Calculated properties

[r2SCAN meta-GGA] CuCo2InS4 in I-42m, no. 121: rigidity modulus = 32 GPa, E = 83 GPa
[r2SCAN meta-GGA] Hf2ZrOs3Ir3Al3 in P3m1, no. 156: rigidity modulus = 132 GPa, E = 335 GPa
[r2SCAN meta-GGA] ordered GaSb0.125As0.875 in R3m, no. 160: net spin moment = 0.00 μ_B/atom
[r2SCAN+rVV10] SrLu2S4 in Cmcm, no. 63: K_0 = 73 GPa